Simulation summary

Crystal	Case	Method	Remark	Mean length of the stretching bonds [Å]
low-cristobalite SiO2(101) (single-silanol coverage: 4.9 nm⁻²)	band of the Si-O stretch of OH bonded to Mo and Si (mixed with the bend of OH bonded to Si; motion of the slab's own bonds; 2 modes per cell) at the reacting site after the step Mo(CO)6 → Mo(CO)5* + CO, cell area 1.6 nm²	DFT (PBEsol)	the product may have lower forms	1.661
amorphous InGaZnO4 surface with 6.9 OH groups per nm²	band of the Ga-O stretch of OH bonded to Ga (the higher in wavenumber of 2 such; one mode per cell) at the reacting site before the step O-H* + HfCl4 → O-HfCl3* + HCl, cell area 1.2 nm²	DFT (PBEsol)	one small patch, and a learned potential made the glass	1.785
(2×1) reconstruction of clean Si(001)	band of the O-H stretch of OH bonded to Ge (one mode per cell) at the reacting site after the step H2O(g) → OH* + H* (at neighbouring atoms of two dimers in one row (bare Ge and bare Ge)), cell area 2.4 nm²	DFT (PBEsol)	the product may have lower forms	0.974